DFT results

Pca2_1 HfO$_2$ (111) slab in vacuum (6 cation layers), polar axis c, 1×2 cell, with 2 × (OH⁻ added on the positive face and H⁺ added on the negative face) per 90 Å² cell by PBEsol on r2SCAN+rVV10 geometries (remark: not checked against measurements; sensitive to the arrangement of H) -> vacuum level (VL) offset of the +P face with respect to the −P face 0.33 eV
a free-standing (101) film of 8 cation layers cut from polar orthorhombic (Pca21) ZrO2, polar axis c, with 2 × (O replaced by 2 F) on each face per 37 Å² cell by PBEsol on r2SCAN+rVV10 geometries (remark: not checked against measurements; it may have no barrier to the lower form; only metastable) -> vacuum level (VL) offset of the +P face with respect to the −P face -2.26 eV
Pca2_1 Hf$_{0.5}$Zr$_{0.5}$O$_2$ (111) slab in vacuum (5 cation layers), polar axis c, Hf and Zr in alternate planes, with 1 H2O taken up on each face per 45 Å² cell by PBEsol on r2SCAN+rVV10 geometries (remark: not checked against measurements; sensitive to the arrangement of H) -> vacuum level (VL) offset of the +P face with respect to the −P face -1.60 eV